the reaction TiBr4* + SiCl3* → TiBr3* + SiBrCl3* on Si-terminated TiSi(210) (axes b < c < a) was studied in rev-vdW-DF2 (remark: this method puts whole depositions too far uphill), where its reaction energy (each species adsorbed separately) equals 1.55 eV. The reaction N-H* + HfCl4 → N-HfCl3* + HCl at a full inhibitor layer of butyltrihydroxysilane (bound by Si(nBu)(OH)3 + NH2* → SiC4H11O3* + NH3; 3.4 per nm²) on a-Si3N4 with 4.3 NH2/nm² and 4.3 NH/nm² (A = 1.16 nm² per cell) was studied in ωB97M-V//r2SCAN+rVV10 (remark: not checked against measurements; its edge-sharing tetrahedra may be unusually reactive; one patch of a glass that a learned potential made; the slab has a lower form), where its reaction energy (from the separated reactants to the adsorbed products) equals 0.63 eV. Within RPBE//r2SCAN+rVV10, the etch step *Hf + *OH + HCl(g) + H2O(g) → *Hf-Cl + H2O(g) + H2O(g) (HCl turning OH into H2O, with H2O as the proton's relay) on aminated monoclinic HfO2(001), with 3.8 bridging NH2 and 3.8 bridging OH per nm² (1.06 nm² cell) (remark: not checked against measurements; other bonds change too; the surface is metastable, as it has a lower form) is found to have a reaction energy (from the separated reactants to the separated products) of 0.46 eV, a reaction energy (from the separated reactants to the adsorbed products, before desorption) of -0.72 eV and a desorption energy of both gaseous products of 1.18 eV. Within optB88-vdW//rev-vdW-DF2, the elementary step CHOH* + * → CH* + OH* on Si-terminated NiSi2(111) (remark: not checked against measurements) is found to have a reaction energy (each species adsorbed separately) of -1.30 eV. Within RPBE//rev-vdW-DF2, scission of surface-bound Ir(CH2CHCH2)2(CH2CHCH) into surface-bound Ir(CH2CHCH2)2 and CH2CHCH on Ir(211) (remark: this method puts whole depositions too far uphill) is found to have a reaction energy (each species adsorbed separately) of -1.04 eV. The reaction CH3* + H* → CH4(g) (recombinative desorption) at two bonded surface atoms (Si-CH3 and Ge-H) on Si(110) surface with all other surface sites capped by H (A = 1.25 nm² per surface cell) was studied in HSE06-D3(BJ)//r2SCAN+rVV10 (remark: not checked against measurements), where its reaction energy (to the separated products) equals 1.53 eV, its reaction energy (to the adsorbed products, before desorption) equals 1.33 eV and its desorption energy of the gaseous product equals 0.21 eV. The reaction O-[C4H12NSi]* + HfCp(NMe2)3 → O-Hf(C5H5)(NMe2)2* + [C4H12NSi]NMe2 (HfCp(NMe2)3 = (cyclopentadienyl)tris(dimethylamido)hafnium) at a full inhibitor layer of bis(dimethylamino)dimethylsilane (bound by SiMe2(NMe2)2 + H* → SiC4H12N* + C2H7N; 2.1 per nm²) on amorphous SiO2 film surface with an areal OH density of 4.1/nm² (A = 1.45 nm² per cell) was studied in ωB97M-V//r2SCAN+rVV10 (remark: not checked against measurements; one patch of a glass that a learned potential made; the slab has a lower form), where its reaction energy (from the separated reactants to the adsorbed products) equals 0.14 eV and its reaction energy (from the separated reactants to the separated products) equals -0.53 eV. Within optB88-vdW//r2SCAN+rVV10, the reaction O-H* + Hf(NMe2)4 → O-Hf(NMe2)3* + HNMe2 (Hf(NMe2)4 = tetrakis(dimethylamido)hafnium) on hydroxylated (0001) surface of wurtzite ZnO with 5.6 bridging OH groups per nm² (A = 1.08 nm² per cell) (remark: not checked against measurements; the polar slab has an unscreened field) is found to have a reaction energy (from the separated reactants to the adsorbed products) of -3.60 eV, a reaction energy (from the separated reactants to the separated products) of -2.69 eV, a reaction energy (from the separated reactants to the separated products, with the surface annealed) of -3.37 eV and a desorption energy of the gaseous product of 0.91 eV.